{"compound": "gas-phase ligand exchange between ScBr3 and Al(N(CH3)2)3 to form Sc(N(CH3)2)Br2 and Al(N(CH3)2)2Br", "method": "collision theory for hard spheres 5 Å across", "remark": "not checked against measurements; no saddle was found, and the real rate may be far lower; the pair may be trapped as a complex", "upper bound on log10 k_HPL at 100 °C (k in cm³/molecule/s)": -9.7, "upper bound on log10 k_HPL at 200 °C (k in cm³/molecule/s)": -9.6, "upper bound on log10 k_HPL at 300 °C (k in cm³/molecule/s)": -9.6, "upper bound on log10 k_HPL at 400 °C (k in cm³/molecule/s)": -9.5}
{"compound": "gas-phase protolysis ScCp2Cl + CH3OH → Sc(CH3O)Cp2 + HCl", "method": "collision-limit rate theory on r²SCAN-D4//ωB97X-D3(BJ)", "remark": "the same calculation in ωB97M-V missed its lab check on rates; no saddle was found, and the real rate may be far lower", "upper bound on log10 k_HPL at 100 °C (k in cm³/molecule/s)": -17.3, "upper bound on log10 k_HPL at 200 °C (k in cm³/molecule/s)": -15.9, "upper bound on log10 k_HPL at 300 °C (k in cm³/molecule/s)": -14.9, "upper bound on log10 k_HPL at 400 °C (k in cm³/molecule/s)": -14.2}
{"compound": "gas-phase ligand exchange CuCl + Si(CH3)3(N(CH3)2) → Cu(N(CH3)2) + SiCl(CH3)3", "method": "collision-limit rate theory on PW6B95-D3(BJ)//ωB97X-D3(BJ)", "remark": "not checked against measurements; no saddle was found, and the real rate may be far lower; the pair may be trapped as a complex", "upper bound on log10 k_HPL at 100 °C (k in cm³/molecule/s)": -21.4, "upper bound on log10 k_HPL at 200 °C (k in cm³/molecule/s)": -18.7, "upper bound on log10 k_HPL at 300 °C (k in cm³/molecule/s)": -16.9, "upper bound on log10 k_HPL at 400 °C (k in cm³/molecule/s)": -15.6}